First-principles data

Hf2CuZn (Fm-3m) / DFT (r2SCAN) / nearest neighbours (Hf–Cu) 2.82 Å / nearest neighbours (Hf–Zn) 2.82 Å